Simulation summary

DFT-HSE06 predicts that Zr2SnN (R3m, #160) (using the Ti2SnN cell parameters) has an electronic density of states near the Fermi level (within about 0.2 eV) of 0.228 states/eV per atom and a mean carrier speed at the Fermi energy of 8.503 10⁵ m/s.
DFT-r2SCAN gives MoAl (Pmma, #51) (using the MoPt cell parameters) an electronic density of states near the Fermi level (within about 0.2 eV) of 0.534 states/eV per atom, a mean carrier speed at the Fermi energy of 5.659 10⁵ m/s, an isotropically averaged Drude plasma energy of 5.924 eV and an orientation-averaged ρλ product of 9.075 10⁻¹⁶ Ω m².
HSE12s predicts that Pt4CuAl3 (P4/mmm, #123) has an electronic density of states near the Fermi level (within about 0.2 eV) of 0.199 states/eV per atom.
DFT-PBEsol predicts that L12 TiPd3 (uniaxial [111] strain of +3%) (remark: doubtful: the average over energy may be far from the value at the Fermi level itself, and can even change the other way) has an electronic density of states near the Fermi level (within about 0.2 eV) of 0.587 states/eV per atom and a mean carrier speed at the Fermi energy of 2.048 10⁵ m/s.